## surface decomposition of CH₃NCCH₂* to CH₂CNCH₂* + H* on the Al termination of RuAl(100)
rev-vdW-DF2 results
remark: this method missed its lab check; the barrier may be too low, as DFT didn't follow the whole path
activation barrier from the adsorbed reactant: 1.06 eV
energy of the transition state relative to the gas-phase reactant: -1.43 eV

## CH₃C(C)CH* → CH₃CC* + CH* on Ru(101̄1)
rev-vdW-DF2 results
remark: this method missed its lab check
activation barrier from the adsorbed reactant: 0.59 eV

## the reaction cyclo[CH2CH2CH2CH2CHCH]* → cyclo[CH2CH2CH2CHCHCH]* + H* on Si-terminated C49-TiSi2(021) (axes a < c < b)
optB88-vdW//rev-vdW-DF2 results
remark: the same calculation in rev-vdW-DF2 missed its lab check
activation barrier from the adsorbed reactant: 1.09 eV
energy of the transition state relative to the gas-phase reactant: -0.08 eV

## cyclo[CH(SiCl₃)CHCHCHCH]* ⟶ cyclo[CH(SiCl₂)CHCHCHCH]* + Cl* on TaSi₂(101̄2) with Si termination
RPBE//rev-vdW-DF2 results
activation barrier from the adsorbed reactant: 1.72 eV
energy of the transition state relative to the gas-phase reactant: 1.79 eV

## WO₂I₂(a) → WO₂I(a) + I(a) on the W(110) facet
RPBE//rev-vdW-DF2 results
activation barrier from the adsorbed reactant: 0.21 eV
energy of the transition state relative to the gas-phase reactant: -3.28 eV

## the reaction NiHCl* → NiCl* + H* on Ni(111)
RPBE//rev-vdW-DF2 results
activation barrier from the adsorbed reactant: 0.24 eV

## the reaction Ir(acac)2* → Ir(CH3C(O)CHC(CH2)O)(acac)* + H* on Si-terminated IrSi(011) (axes b < a < c), acac: acetylacetonate
RPBE//rev-vdW-DF2 results
activation barrier from the adsorbed reactant: 0.75 eV

## H–O bond scission of OH* to H* + O* over the Al/Sc termination of Al₃Sc(111)
RPBE//rev-vdW-DF2 results
activation barrier from the adsorbed reactant: 0.92 eV

## cleavage of oxygen from surface-bound MoO₂, with MoO and O both staying adsorbed, on tetragonal MoSi₂(112) terminated by silicon
optB88-vdW//rev-vdW-DF2 results
remark: the same calculation in rev-vdW-DF2 missed its lab check; a much lower path may exist
activation barrier from the adsorbed reactant: 1.17 eV

## the reaction NH* → H* + N* on N-terminated ε-TaN(10-11)
rev-vdW-DF2 results
remark: this method missed its lab check
activation barrier from the adsorbed reactant: 1.58 eV

## decomposition of adsorbed SiHOCH(CH₂N(CH₃)₂)(CH₃) to adsorbed SiOCH(CH₂N(CH₃)₂)(CH₃) and adsorbed H over Cu(111)
RPBE//rev-vdW-DF2 results
remark: a lower path, on which other bonds change too, may exist
activation barrier from the adsorbed reactant: 0.46 eV

## surface decomposition of COH* to CO* + H* on the Si termination of NiSi₂(111)
RPBE//rev-vdW-DF2 results
activation barrier from the adsorbed reactant: 0.57 eV

## PF₂O(a) → PF₂(a) + O(a) on the Rh(211) facet
rev-vdW-DF2 results
remark: this method missed its lab check
activation barrier from the adsorbed reactant: 0.87 eV

## the reaction (Cp)* → cyclo[CCHCHCHCH]* + H* on Mo(321)
rev-vdW-DF2 results
remark: this method missed its lab check
activation barrier from the adsorbed reactant: 0.66 eV

## the reaction CH3NCH* → CH3NC* + H* on Si-terminated MnP-type RhSi(011) (axes b < a < c)
RPBE//rev-vdW-DF2 results
activation barrier from the adsorbed reactant: 1.29 eV

## surface decomposition of SiCl₂F₂* to SiCl₂F* + F* on the Si termination of Mo₃Si(110)
rev-vdW-DF2 results
remark: this method missed its lab check; DFT didn't follow the whole path
activation barrier from the adsorbed reactant: 0.32 eV
energy of the transition state relative to the gas-phase reactant: -0.03 eV

## the reaction (EtCp)* → cyclo[C(CHCH3)CHCHCHCH]* + H* on Al/Co-terminated CoAl(110)
r2SCAN+rVV10//rev-vdW-DF2 results
remark: the same calculation in rev-vdW-DF2 missed its lab check; the slab's lower magnetic state isn't used
activation barrier from the adsorbed reactant: 0.15 eV

## elementary step CH₃CH(CH₃)NCHCH₃* → CH₃CH(CH₃)NCCH₃* + H* at the Ni/Si-terminated (111) surface of NiSi
optB88-vdW//rev-vdW-DF2 results
remark: the same calculation in rev-vdW-DF2 missed its lab check
activation barrier from the adsorbed reactant: 0.60 eV
energy of the transition state relative to the gas-phase reactant: -1.62 eV

## dissociation of adsorbed MoO₂(NH) into adsorbed MoO(NH) and O on Mo/N-terminated β-Mo₂N(001)
r2SCAN+rVV10//rev-vdW-DF2 results
remark: the same calculation in rev-vdW-DF2 missed its lab check; the saddle has no imaginary mode on a rigid slab
activation barrier from the adsorbed reactant: 0.93 eV

## HN(CH₃)₂* dissociation to N(CH₃)₂* + H* over Si-terminated HfSi(210) (lattice constants b < c < a)
RPBE//rev-vdW-DF2 results
activation barrier from the adsorbed reactant: 1.15 eV
energy of the transition state relative to the gas-phase reactant: 0.36 eV

## Ir(CH₂CHCH₂)(CO)* → Ir(CO)* + CH₂CHCH₂* on Ir(211)
RPBE//rev-vdW-DF2 results
activation barrier from the adsorbed reactant: 0.14 eV

## surface decomposition of Ta(CH₃)₂* to Ta(CH₂)(CH₃)* + H* on the Al termination of Al₃Ta(110)
RPBE//rev-vdW-DF2 results
remark: the barrier may be too low, as DFT didn't follow the whole path
activation barrier from the adsorbed reactant: 0.72 eV

## surface reaction AlBrI₂* → AlI₂* + Br* on the Al-terminated γ-TiAl(110) surface
RPBE//rev-vdW-DF2 results
activation barrier from the adsorbed reactant: 0.07 eV
energy of the transition state relative to the gas-phase reactant: -1.23 eV

## surface decomposition of CH₃C(CH₂)NCCH₂* to CH₃C(CH)NCCH₂* + H* on the Si termination of CoSi₂(111)
RPBE//rev-vdW-DF2 results
activation barrier from the adsorbed reactant: 0.84 eV
energy of the transition state relative to the gas-phase reactant: -0.35 eV